{"compound": "bare RuAl(110)", "system": "ordered monolayer of the amine C18H39N (R-NH2 → RNH2*, R = octadecyl), 5.32 molecules per nm², 2 per cell", "method": "BEEF-vdW on rev-vdW-DF2 geometries", "remark": "this kind of calculation missed its lab check; r2SCAN+rVV10's magnetism here may be an artefact; such changes were mostly too negative; its size may be too small, as electrons may leak into the layer", "change in work function on coating [eV]": -3.05}
{"compound": "H-terminated Si(110) (apart from the reaction site)", "system": "band of the Si-Cl stretch of Cl bonded to Si (mixed with the motion of the slab's own bonds; one mode per cell) at the reacting site after the step SiCl4(g) → SiCl3* + Cl* (at two bonded surface atoms (bare Si and bare Si)), cell area 1.3 nm²", "method": "r2SCAN+rVV10", "remark": "not checked against measurements; the product may have lower forms", "infrared intensity (per cell, field normal to the surface) [km/mol]": 0.0}
{"compound": "surface site with coordination number 5 on α-AlF3(01-12)", "system": "ligand transfer F* + AlCl(CH3)2 → Cl* + AlF(CH3)2, which hands Cl to a top Al atom (originally bonded to 5 F; already with 2 Cl in place of as many F), 1.92 nm² surface cell", "method": "HSE06-D3(BJ)//r2SCAN+rVV10", "remark": "r2SCAN+rVV10 missed its lab check on barriers; a higher saddle may lie on the way; a lower path may exist; other bonds change too; the barrier may be largely the molecule's release from another site; the ligand ends on another atom", "overall barrier (largest rise from any state to a later one, desorption included) [eV]": 2.77}
{"compound": "wurtzite ZnO", "space_group": "P63mc", "system": "In on Zn's site next to a vacancy of O, net spin 0 μB at charge +3 and 1 μB at charge +2, in a metastable form at charge +3", "method": "DFT-HSE06", "remark": "one charge is never the lowest (negative U); the pair isn't bound at some charges", "mass-weighted displacement ΔQ between the charge states (+3/+2) [amu^½ Å]": 8.04, "largest displacement of an atom between the charge states (+3/+2) [Å]": 0.67}
{"compound": "a-In-Ga-O (cation ratio In:Ga = 1:5)", "system": "O atom (bonded to 3 Ga; 3.53 Å from the defect) at interstitial H (charge -1; as H on metal; nearest metals Ga at 1.5 Å, Ga at 2.7 Å, Ga at 2.8 Å, Ga at 2.9 Å and Ga at 3.1 Å)", "method": "LAK on r2SCAN geometries", "remark": "such values missed their lab check; a learned potential made the glass; usually not the lowest form at this charge", "quadrupole coupling C_Q of ¹⁷O [MHz]": 4.74}
{"compound": "bimolecular metathesis of gaseous Si(CH3)3(N(CH3)2) and GeH4 to gaseous SiH(CH3)2(N(CH3)2) and GeH3CH3", "method": "transition-state theory with Eckart tunneling on PW6B95-D3(BJ)//ωB97X-D3(BJ)", "remark": "not checked against measurements", "log10 of the rate constant in cm³ molecule⁻¹ s⁻¹ (100 °C, high-pressure limit)": -57.5, "log10 of the rate constant in cm³ molecule⁻¹ s⁻¹ (200 °C, high-pressure limit)": -48.4, "log10 of the rate constant in cm³ molecule⁻¹ s⁻¹ (300 °C, high-pressure limit)": -42.4, "log10 of the rate constant in cm³ molecule⁻¹ s⁻¹ (400 °C, high-pressure limit)": -38.2}
{"compound": "wurtzite GaN", "system": "substitutional Nb on the Ga site, global-minimum configuration found for each charge state", "method": "DFT-HSE06", "remark": "not checked against measurements", "lowest principal value of the elastic dipole (positive if it expands the crystal) (charge +2, Fermi level at the valence band top) [eV]": 2.7, "middle principal value of the elastic dipole (positive if it expands the crystal) (charge +2, Fermi level at the valence band top) [eV]": 10.8, "highest principal value of the elastic dipole (positive if it expands the crystal) (charge +2, Fermi level at the valence band top) [eV]": 10.8}
{"compound": "amorphous In-Ga-Zn oxide (In:Ga:Zn = 2:1:3)", "system": "Ga atom (bonded to 4 O at 1.79 to 1.88 Å), defect-free, quenched sample 3", "method": "r2SCAN with semicore states", "remark": "such values missed their lab check; a learned potential made the glass", "quadrupole coupling C_Q of ⁷¹Ga [MHz]": -13.5}